Calculated properties

1. trimethylsilylated amorphous SiO$_{2}$ (2.1 OSiMe3 nm⁻², 2.1 OH nm⁻²), band of the antisymmetric Si-O stretch of OH bonded to Si (one mode per cell), supercell cross-section 1.5 nm²: DFT (PBEsol) (remark: one small patch, and a learned potential made the glass) mean length of the bonds involved in the stretch 1.607 Å
2. (0001) surface of β-Si$_{3}$N$_{4}$ bearing 6.0 NH$_{2}$ and 6.0 NH per square nanometer, band of the free N-H stretch of hydrogen-bonded NH2 bonded to Hf and Si (one mode per cell) at the reacting site after the step N-H* + HfBr4 → N-HfBr3* + HBr, supercell cross-section 1.5 nm²: DFT (PBEsol) (remark: the product may have lower forms) mean length of the bonds involved in the stretch 1.032 Å
3. otherwise clean Si(001)-(2×1) surface, band of the Si-Cl stretch of Cl bonded to Si (one mode per cell) at the reacting site before the step Cl* + H* → HCl(g) (at neighbouring atoms of two dimers in one row (Si-Cl and Sn-H)), supercell cross-section 2.4 nm²: DFT (PBEsol) mean length of the bonds involved in the stretch 2.078 Å
4. bare Mo(110), band of the symmetric C-H stretch of CH2 bonded to C and three Mo (one mode per cell) at the reacting site before the step Et* → CH2=CH2* + H* (earlier: Et is adsorbed alone), 1.1 nm² cell: DFT (PBEsol) mean length of the bonds involved in the stretch 1.145 Å
5. hydroxylated monoclinic HfO2(-111), with 2.3 terminal OH and 2.3 bridging OH per nm², band of the Si-Cl stretch of Cl bonded to Si (mixed with the skeletal bend at Si bonded to three Cl and two O; one mode per cell) at the reacting site after the step O-H* + SiCl4 → O-SiCl3* + HCl, 1.3 nm² cell: r2SCAN+rVV10 (remark: the product may have lower forms) mean length of the bonds involved in the stretch 2.120 Å, longitudinal Cartesian force constant between the bonded atoms 9.1 eV/Å², fraction of the band's vibrational character from the assigned motion 42 %
6. bare Ru(0001) surface, band of the antisymmetric W-F stretch of F bonded to W (one mode per cell) at the reacting site after the step WF5* → WF4* + F* (earlier: WF6 dissociates at its bond to F), supercell cross-section 1.0 nm²: r2SCAN+rVV10 (remark: the product may have lower forms) mean length of the bonds involved in the stretch 1.848 Å, longitudinal Cartesian force constant between the bonded atoms 27.4 eV/Å²